Computed values

rev-vdW-DF2 predicts that the reaction Si2H6* → 2 SiH3* on Ni/Si-terminated NiSi(111) precovered with 8.6 CO per nm² (1.16 nm² cell) (remark: the saddle has no imaginary mode on a rigid slab; the surface itself rearranges; the layer rearranges into a higher form than its reference, and a lower one may exist; DFT didn't follow the whole path) has a Si-Si distance in the transition state (breaking bond) of 3.04 Å, a net Bader charge on the adsorbate in the transition state of 0.32 e and a zero-point correction to the forward barrier of 0.06 eV.